Calculations on rubidium sodium rhenium oxide (Rb$_2$NaReO$_4$) in I$\bar{4}$, #82 with r²SCAN yield a hole mass (in the ab plane) of 17 m_e and a hole mass (along c) of 2.8 m_e.
With r²SCAN, we obtain for intermetallic BaRhIn$_4$ in Cmcm, #63 a nearest neighbours (Rh–In) of 2.64 Å, a nearest neighbours (In–In) of 2.95 Å and a nearest neighbours (Ba–In) of 3.49 Å.